Within MACE-MPA-0 (machine-learned potential), Li substituting for Zn in PdCuZnAl [P4mm] (1 in 8) is found to have a substitution energy E_sub of -0.3 eV.
Ga substituting for Si (site 6 of 9) in Sn2Si9C [P3m1] (1 in 27) was studied in MS-B86bl (remark: doubtful: it includes the strain energy of another functional's geometry), where its substitution energy E_sub equals 0.2 eV.